Simulation summary

When HfNbCSb (space group P-3m1) is calculated with PBEsol+DMFT, the largest local d moment surviving at long times in the paramagnet is 0.071 Bohr magnetons, the maximum equal-time d-shell moment is 1.702 Bohr magnetons and the ratio of the quasiparticle effective mass to the band mass is 1.039. We ran PBEsol+DMFT on NbIrGa5 (space group P4/mmm) and found that its largest local d moment surviving at long times in the paramagnet is 0.247 Bohr magnetons, its maximum equal-time d-shell moment is 1.758 Bohr magnetons and its ratio of the quasiparticle effective mass to the band mass is 1.102. When NbIrPb (space group F-43m) is calculated with PBEsol+DMFT, the largest local d moment surviving at long times in the paramagnet is 0.000 Bohr magnetons and the maximum equal-time d-shell moment is 1.711 Bohr magnetons. When Fe2NiAl3 (space group P4/mmm) is calculated with PBEsol+DMFT, the largest local d moment surviving at long times in the paramagnet is 0.462 Bohr magnetons, the maximum equal-time d-shell moment is 1.681 Bohr magnetons and the ratio of the quasiparticle effective mass to the band mass is 1.580. When Ti3Ir3Ge2Si (space group P-62m) is calculated with PBEsol+DMFT, the largest local d moment surviving at long times in the paramagnet is 0.195 Bohr magnetons, the maximum equal-time d-shell moment is 1.610 Bohr magnetons and the ratio of the quasiparticle effective mass to the band mass is 1.153. When Ti2MnAu9 (space group P4/mmm) is calculated with PBEsol+DMFT, the largest local d moment surviving at long times in the paramagnet is 3.788 Bohr magnetons and the maximum equal-time d-shell moment is 3.850 Bohr magnetons. When RbMnBiCl6 (space group P312) is calculated with PBEsol+DMFT, the largest local d moment surviving at long times in the paramagnet is 4.858 Bohr magnetons and the maximum equal-time d-shell moment is 4.872 Bohr magnetons. We ran PBEsol+DMFT on D019 WCo3 (space group P63/mmc) (+1.6% biaxial strain in the (10-10) plane, other dimensions held) and found that its largest local d moment surviving at long times in the paramagnet is 0.231 Bohr magnetons, its maximum equal-time d-shell moment is 1.469 Bohr magnetons and its ratio of the quasiparticle effective mass to the band mass is 1.533.